First-principles data

Task: estimate the r2SCAN result for cleavage along a (100) plane doped with Bi at Si sites in elemental silicon (Si) [Fd3̄m] (1 Bi per 4 primitive in-plane unit cells (planar density 1.69 × 10¹⁴ cm⁻²), electrically neutral cell, fracture plane between layers initially 1.36 Å apart) (remark: not checked against measurements).
Answer: change in rigid work of separation per Bi atom relative to the pure crystal -3.79 eV, maximum traction under rigid separation 29.2 GPa and change in peak cohesive stress (σ_max − σ_max,pure)/σ_max,pure -13.5 %

Task: estimate the r2SCAN result for a Ga atom (bonded to 5 O; 3.84 Å from the defect) at an O vacancy holding one H (charge +1; as H on metal; the missing O was bonded to 3 In and 1 Zn; nearest metals Zn at 1.8 Å, In at 2.1 Å, In at 2.4 Å, In at 2.5 Å and Ga at 3.6 Å) in a-InGaZnO₄ (remark: such values missed their lab check; a learned potential made the glass; the sign means little, as η is near 1).
Answer: NQCC C_Q for Ga-71 15.1 MHz and electric field gradient asymmetry parameter 0.93

Task: estimate the LDA result for polar orthorhombic (Pca21) Hf0.5Zr0.5O2 with Lu on 3.12% of the cation sites and Ta on 3.12% of the cation sites (stress-free, one quasi-random Hf15Zr15LuTaO64 cell, uniform polarization reversal with the polar and spacer layers swapping roles) (remark: not checked against measurements).
Answer: ΔE(reversed − initial), same dopant site occupancy -0.3 meV per formula unit and spontaneous polarization Ps (half the switched charge along c) 56.5 μC/cm²

Q: What does rev-vdW-DF2//r2SCAN+rVV10 give for AlMe2Cl adsorbed on fluorinated monoclinic ZrO2(001), with 7.5 bridging F per nm² (adsorbed as the whole molecule, 0.93 per square nanometre) (remark: not checked against measurements)?
A: The adsorption energy referenced to half a gas-phase [AlMe2Cl]2 molecule is -1.09 eV.

Task: estimate the HSE06 on r2SCAN geometries result for interstitial K in a-C:H (36 at.% H) (charge state 0, averaged over the lowest-energy site in each cell) (remark: not checked against measurements; the glass is a bond-switching model; the glass settled further in some cells; charge or spin leaves the guest in some cells).
Answer: solution energy with a gas-phase K atom as reference -0.33 eV

Task: estimate the ωB97M-V//PBE0-D3(BJ) result for the gas-phase reaction Al(iPr)Cl2 → AlHCl2 + propene (remark: not checked against measurements).
Answer: ΔH_rxn at 298 K 110.0 kJ mol⁻¹, ΔrG (298 K, 1 bar) 64 kJ mol⁻¹, ΔrG (500 K, 1 bar) 30 kJ mol⁻¹ and ΔrG (700 K, 1 bar) -3 kJ mol⁻¹

Q: What does HSE06-D3(BJ)//r2SCAN+rVV10 give for MoO2Cl2 adsorbed on a full inhibitor layer of hexamethyldisilazane (bound by SiMe3(NHSiMe3) + H* → SiC3H9* + SiC3H11N; 2.7 per nm²), less one molecule per cell, on amorphous Al2O3 with 7.2 OH per nm² (1.11 nm² cell) (remark: not checked against measurements; one patch of a glass that a learned potential made; the slab has a lower form)?
A: The adsorption energy for molecular (undissociated) adsorption, negative if favorable is -1.26 eV.

Q: What does transition-state theory on CCSD(T)//PBE0-D3(BJ) give for the gas-phase reaction ZnH(NMe2) → Zn + HNMe2 (remark: not checked against measurements)?
A: The common logarithm of the unimolecular rate coefficient in the high-pressure limit (s⁻¹), 200 °C is -12.0, the common logarithm of the unimolecular rate coefficient in the high-pressure limit (s⁻¹), 300 °C is -7.6 and the common logarithm of the unimolecular rate coefficient in the high-pressure limit (s⁻¹), 400 °C is -4.4.

Q: What does B3LYP-D4/C-PCM with 12 explicit outer waters give for the [Cu(C₃H₂O₄)(OH)]²⁻ dianion in the aqueous phase (linear, singlet, ligand bound by 1 carboxyl O; ligand, in any protonation state: malonate)?
A: The Cu–O(ligand carboxyl) bond distance (mean) is 1.903 angstrom, the average Cu–OH bond length is 1.873 angstrom, the number of hydrogen bonds accepted from the solute by outer-shell water molecules is 0.00 and the number of H-bonds accepted from outer-shell waters is 8.

Task: estimate the r2SCAN on HSE06 geometries result for an antimony substitutional on gallium in wurtzite gallium(III) nitride [P6₃mc] (charge +1, spin 1/2, about C3v symmetry, nucleus: Ga with 4 N at 1.93 to 1.96 Å, 1.96 Å from the atom with the most spin, mean of 3 alike) (remark: the isotropic part lacks core polarization; in a test radical the isotropic part was over 25% off the all-electron value).
Answer: A_iso(⁶⁹Ga) -9.89 MHz and axial hyperfine coupling constant b of ⁶⁹Ga (with A∥ = a + 2b) 1.23 MHz

Task: estimate the HSE06 result for a defect pair of a phosphorus substitutional on silicon and a phosphorus substitutional on silicon in beta-trisilicon tetranitride (charge -1, spin 1/2, about C1 symmetry, nucleus: Si with 4 N at 1.73 to 1.75 Å, 2.88 Å from the atom with the most spin) (remark: this charge is never the stable one).
Answer: spin density integrated over the atom's Voronoi cell 0.016 electrons, s contribution to the site's PAW-sphere spin magnetisation 0.003 electrons, spin-up minus spin-down p occupation in the atom's PAW sphere 0.005 electrons and atomic d spin population ρd (PAW sphere) 0.003 electrons

Task: estimate the DD-PBE0 result for F on O's site in amorphous In-Ga-Zn oxide (In:Ga:Zn = 3:1:1) (at an O site originally bonded to Ga at 1.85 Å, Ga at 1.95 Å, In at 2.16 Å, Fermi level at the conduction band minimum, against ½F2 and ½O2) (remark: a learned potential made the glass; not checked against measurements; one site in one model).
Answer: formation energy of the defect in the +1 charge state -1.74 eV and formation energy of the defect in the -1 charge state 0.72 eV

Task: estimate the PBEsol result for wurtzite GaN with Li on 12.5% of the cation sites and Hf on 25% of the cation sites (stress-free, one quasi-random Ga30Hf12Li6N48 cell) (remark: not checked against measurements).
Answer: electromechanical coupling coefficient k_t² 24.8 %

Q: What does CCSD(T) with measured sublimation enthalpies and rev-vdW-DF2's formation energy of the solid give for the reaction Ti(C₆H₆)₂(gas) + 2/3 Si₃H₈(gas) ⟶ TiSi₂(solid) + 2 C₆H₆(gas) + 8/3 H₂(gas)?
A: The enthalpy of reaction at 298 K is -2.22 eV.

Task: estimate the DD-PBE0 on HSE06 geometries result for B on C's site in 4H-SiC [P63mc] (4H polytype, charge +1, spin 1, on the quasi-cubic site of C, about Cs symmetry, nucleus: Si with 3 C at 1.87 to 1.88 Å and 1 B at 2.01 Å, 2.01 Å from the atom with the most spin) (remark: the ground state is unsure).
Answer: spin density integrated over the atom's Voronoi cell 0.077 electrons

Q: What does PBEsol give for the B step (close-packed, with a triangular microfacet) on the (111) surface of Al [Fm-3m] (unreconstructed, one layer high, from the vicinal (221) surface with terraces 8.2 Å wide) (remark: rough, as it depends on the slab's thickness; such dipoles came out smaller than the few measured ones)?
A: The step dipole moment per repeat unit (positive when it reduces the work function) is -0.002 D.

Q: What does PBE0-D3(BJ) give for the gas-phase reaction Pb(NMe2)2 → Pb(NMe2) + NMe2 (remark: not checked against measurements)?
A: The bond dissociation enthalpy at 298 K is 181.2 kJ mol⁻¹ and the ΔrS(298 K, 1 bar) is 178 J/(mol K).

Task: estimate the r2SCAN-D4/SMD//B3LYP-D4 result for the wet-etch step in which aqueous HF₂⁻ and NH₄⁺ together break the Si-O bond of the SiO₂ model Si(OH)F₂-OSi(OH)₃ (explicit solvation by 3 extra waters, 1 molar etchant in preassociated form, associative channel) (remark: this method missed its lab check; in ωB97M-V/SMD it lies below a neighboring minimum, so is no barrier from that side).
Answer: ΔG‡ for H transfer via TS3 measured from the separated reactants at 25 °C -14.9 kJ mol⁻¹

Q: What does r2SCAN+rVV10 give for one Hf atom on suspended single-layer h-BN with a double vacancy (remark: this method missed its lab check)?
A: The binding energy at the most stable site, relative to the free atom (positive = bound) is 9.70 eV, the saddle-point energy for permeation relative to the free atom is -8.60 eV, the most favorable site energy measured from bulk hafnium is -3.02 eV, the energy relative to bulk Hf at the transition state for passing through is -1.92 eV, the relative energy of the deepest site (zero: adatom on pristine sheet) is -8.84 eV and the ΔETS for passing through the sheet (ref. adatom on pristine sheet) is -7.74 eV.

Task: estimate the transition-state theory on rev-vdW-DF2//r2SCAN+rVV10 result for the reaction O-H* + RuO4 → O-RuO3(OH)* at a full inhibitor layer of trimethoxy(phenyl)silane (bound by SiPh(OMe)3 + H* → SiC8H11O2* + CH4O; 2.1 per nm²) on a-SiO₂ with a surface OH coverage of 4.1 per nm² (lateral cell area 1.45 nm², under 10 Pa of gas) (remark: not checked against measurements; one patch of a glass that a learned potential made; the product can fall back, so it assumes a further step that takes 1 s; the slab has a lower form; with estimated vibrations).
Answer: log₁₀ of the net reaction rate per surface site (s⁻¹) at 150 °C, side reactions ignored -23.1, log₁₀ of the net reaction rate per surface site (s⁻¹) at 250 °C, side reactions ignored -21.0 and log₁₀ of the net reaction rate per surface site (s⁻¹) at 350 °C, side reactions ignored -19.6

Q: What does PBE0-D3(BJ) give for gaseous Ga(tfac)3 (tfac: trifluoroacetylacetonato)?
A: The dipole moment is 3.66 D, the highest occupied molecular orbital eigenvalue, ε_HOMO is -7.47 eV, the calculated HOMO-LUMO energy gap is 5.17 eV, the E_ZPE is 713.2 kJ mol⁻¹, the standard entropy S° at 298 K is 840 J/(mol K) and the harmonic frequency of the strongest IR band is 1681 1/cm.

Q: What does HISS + one-dimensional multiphonon theory with HSE06 coupling give for P on O's site in monoclinic HfO2 [P21/c] (on the O site with 4 Hf neighbours at a mean 2.20 Å, net spin 0 μB at charge +5 and 1 μB at charge +4, in a metastable form at charge +5) (remark: it has rearranged away from the named sites; one charge is never the lowest (negative U); an unsure charge correction; the carrier moves to other atoms on the way, and a lower barrier may exist; one vibration describes it poorly; other routes probably dominate; depends on where the coupling is taken; such values missed their lab check badly, and real capture can be far faster)?
A: The electron capture cross section by direct multiphonon emission at room temperature for the defect in charge state +5 is 9.6e-19 cm².

Q: What does r2SCAN+rVV10//rev-vdW-DF2 give for an adlayer of CH3O on Ni/Si-terminated NiSi(111) (1.16 nm² cell) (remark: not checked against measurements; the surface itself rearranges)?
A: The adsorbate formation energy, averaged over all adsorbates at 8.6/nm², with respect to CH₄(g), H₂O(g) and H₂(g) is 0.15 eV.

Q: What does r2SCAN give for chlorine substituted for silicon at the (114)[11̄0] symmetrical tilt grain boundary in C11b-structured MoSi₂ (on a Si site at a distance of 2.0 Å from the grain boundary plane, 1 solute atom per 0.81 nm² of boundary) (remark: not checked against measurements)?
A: The segregation energy relative to a substitutional site in bulk MoSi₂ (negative = favorable segregation) is -1.22 eV.